formula  space group  theory  result
KSrPtO3  C2/m  r2SCAN  volume 16.1 Å³ per atom
La<sub>4</sub>VOSe<sub>6</sub>  #186  r2SCAN  magnetic moment 0.00 μB per atom
Pd<sub>4</sub>Pt<sub>4</sub>In  #139  r2SCAN  width of hyperbolic range 0.00 eV; mean interband ε2 from 800 to 2500 nm 55
Au(NO2)(NO3)4  P21/c  r2SCAN+rVV10  energy above hull 0.0 meV/atom; cohesive energy 3.62 eV/atom; density 3.35 g/cm³; formation energy with spin-orbit coupling -0.244 eV/atom
Cr<sub>2</sub>AmF<sub>12</sub>  #2  r2SCAN+U+rVV10  sizes of spin moments (with spin-orbit coupling, Cr) 1.52 μB; sizes of spin moments (with spin-orbit coupling, Am) 4.42 μB; net spin moment (with spin-orbit coupling) 8.83 μB per formula unit
Sc<sub>4</sub>ZrGa<sub>5</sub>  #123  r2SCAN  interband ε2 (0.5 eV) 38; interband ε2 (0.75 eV) 31; interband ε2 (1 eV) 33; interband ε2 (1.25 eV) 23; interband ε2 (1.5 eV) 17; interband ε2 (2 eV) 18
Rb(NH<sub>3</sub>)<sub>2</sub>Br  #15  r2SCAN+rVV10  electron effective mass 0.41 electron masses
YbCu<sub>3</sub>Fe<sub>4</sub>O<sub>12</sub>  #204  r2SCAN+U  states at the Fermi level per eV per atom of its element (Yb 5d) 0.006; states at the Fermi level per eV per atom of its element (Yb 4f) 2.40; states at the Fermi level per eV per atom of its element (Cu 3d) 0.034; states at the Fermi level per eV per atom of its element (Fe 3d) 0.11; states at the Fermi level per eV per atom of its element (O 2p) 0.16
α-Zr<sub>2</sub>O(PO<sub>4</sub>)<sub>2</sub>  -  r2SCAN  elastic constant (C46) 1.5 GPa
Fr<sub>2</sub>Ga<sub>2</sub>As<sub>2</sub>O  #12  HSE06  computed band gap 1.57 eV
Pd<sub>2</sub>PtCu<sub>5</sub>  #139  r2SCAN  mean interband ε2 from 800 to 2500 nm 34
LaNi<sub>2</sub>AsN  #63  r2SCAN  resistivity times mean free path along worst axis 21.4 ×10⁻¹⁶ Ω m²
Y<sub>2</sub>TaPt<sub>4</sub>Si<sub>3</sub>  #115  r2SCAN  absorption of a small sphere in water (400 to 700 nm) 12 μm²/μm³; absorption of a small sphere in water (700 to 1350 nm) 7.8 μm²/μm³
Rh3PdZn4  P4/mmm  r2SCAN  absorption of a small sphere in water (400 to 700 nm) 20 μm²/μm³; absorption of a small sphere in water (700 to 1350 nm) 6.9 μm²/μm³
Fr<sub>3</sub>KF<sub>4</sub>  #65  r2SCAN  hole mass (along a) 1.5 m_e; hole mass (along c) 1.6 m_e; hole mass (along b) 9.8 m_e
Cs2Li2PaS4  C2/m  HSE06  computed band gap 2.08 eV
Y<sub>3</sub>InN<sub>2</sub>  #194  r2SCAN  interband ε2 (0.5 eV) 17; interband ε2 (0.75 eV) 9.6; interband ε2 (1 eV) 11; interband ε2 (1.25 eV) 16; interband ε2 (1.5 eV) 15; interband ε2 (2 eV) 11
Rb<sub>2</sub>PdCl<sub>2</sub>F<sub>4</sub>  #139  r2SCAN  mean Bader basin volume (Rb) 26.2 Å³; mean Bader basin volume (Pd) 11.0 Å³; mean Bader basin volume (Cl) 28.0 Å³; mean Bader basin volume (F) 15.6 Å³
La<sub>2</sub>MgNi<sub>3</sub>P<sub>4</sub>  #115  r2SCAN  band centre from the Fermi level (filled shells, P 3p) -4.12 eV
Au8InSi2  C2/m  r2SCAN  states at Fermi level with spin-orbit coupling 0.28 per eV per atom
L10 VIr  P4/mmm  r2SCAN  plasma frequency 5.13 eV; rms Fermi velocity 4.23 ×10⁵ m/s; resistivity times mean free path 8.62 ×10⁻¹⁶ Ω m²; lowest plasma frequency 4.69 eV; highest plasma frequency 5.92 eV; resistivity times mean free path along best axis 6.95 ×10⁻¹⁶ Ω m²
ThSc<sub>2</sub>  #166  r2SCAN  mean Bader charge (Th) -1.38 e; mean Bader charge (Sc) 0.69 e
Tl<sub>2</sub>CoCl<sub>4</sub>  #11  r2SCAN+U+rVV10  field gradient Vzz (Co) 1.05 ×10²¹ V/m²; field gradient's asymmetry (Co) 0.18; quadrupole coupling size (Co) 10.7 MHz; highest NQR line (Co) 2.28 MHz
BaZnSi  P63/mmc  r2SCAN  mean Bader basin volume (Ba) 28.5 Å³; mean Bader basin volume (Zn) 21.3 Å³; mean Bader basin volume (Si) 30.7 Å³